DFT results

r²SCAN+rVV10 run on short-circuited Ru/wz-Al0.67Sc0.33N/Ru heterostructure with all layers (0001)-oriented, 10 cation planes thick, ordered alloy with zigzag chains of the rarer cation, hcp Ru strained to fit the film, abrupt single-domain model, planes counted from the interface that the polarization points away from (remark: not checked against measurements) finished: mean QTAIM charge of the cations in cation plane 1 = 2.20 e, mean QTAIM charge of the cations in cation plane 2 = 2.23 e, mean QTAIM charge of the cations in cation plane 3 = 2.23 e, mean QTAIM charge of the cations in cation plane 4 = 2.23 e, mean QTAIM charge of the cations in cation plane 5 = 2.23 e, mean QTAIM charge of the cations in cation plane 6 = 2.23 e
r²SCAN+rVV10 run on a shorted capacitor of wurtzite AlN (0001) between Pt(111) electrodes, 8 cation planes thick, fcc Pt strained to fit the film, single domain, with 1/3 O added for each outermost cation at its top interface, polarized toward the top interface, planes counted from the interface that the polarization points away from (remark: not checked against measurements; an electrode reconstructed; an interface reacted) finished: mean QTAIM charge of the cations in cation plane 1 = 2.40 e, mean QTAIM charge of the cations in cation plane 2 = 2.40 e, mean QTAIM charge of the cations in cation plane 3 = 2.40 e, mean QTAIM charge of the cations in cation plane 4 = 2.40 e, mean QTAIM charge of the cations in cation plane 5 = 2.40 e, mean QTAIM charge of the cations in cation plane 6 = 2.40 e
r²SCAN+rVV10 run on short-circuited metal-insulator-metal stack (metal: Cr(111), insulator: wurtzite AlN(0001)), 8 cation planes thick, bcc Cr strained to fit the film, abrupt single-domain model, planes counted from the interface that the polarization points away from (remark: not checked against measurements; an electrode reconstructed) finished: mean QTAIM charge of the cations in cation plane 1 = 2.38 e, mean QTAIM charge of the cations in cation plane 2 = 2.39 e, mean QTAIM charge of the cations in cation plane 3 = 2.40 e, mean QTAIM charge of the cations in cation plane 4 = 2.40 e, mean QTAIM charge of the cations in cation plane 5 = 2.40 e, mean QTAIM charge of the cations in cation plane 6 = 2.40 e